Zr3Cu4Sn2 [P-62m] by DFT-r2SCAN → mean Bader charge (Zr) 1.42 e, mean Bader charge (Cu) -0.49 e, mean Bader charge (Sn) -1.15 e
La$_3$ZnGa$_3$ [C2/m] by DFT-r2SCAN → mean Bader charge (La) 1.27 e, mean Bader charge (Zn) -0.50 e, mean Bader charge (Ga) -1.11 e